First-principles data

Q: What does r2SCAN+rVV10 with HSE06 band edges give for hexagonal BeO (11-20) on a half-Heusler NdPdBi (110) substrate (remark: 4f levels left out)?
A: The valence band offset ΔEv (positive if lower in the substrate) is -5.48 eV and the conduction band offset ΔEc (positive if lower in the substrate) is 3.90 eV.